SiH<sub>3</sub>CH<sub>2</sub>CHCH<sub>2</sub>* dissociation into CH<sub>2</sub>CHCH<sub>2</sub>* and SiH<sub>3</sub>* on the Co/Si-terminated CoSi(100) surface
functional: r2SCAN+rVV10//rev-vdW-DF2
remark: not checked against measurements; the slab's lower magnetic state isn't used
reaction energy at infinite separation of the adsorbed species: -0.30 eV